Simulation summary

We ran r²SCAN+rVV10 on NpBrClF (space group R3m) and found that its Np-site μ$_{spin}$ magnitude (incl. SOC) is 3.36 Bohr magnetons and its net spin magnetic moment including spin–orbit interaction is 3.88 μB per formula unit.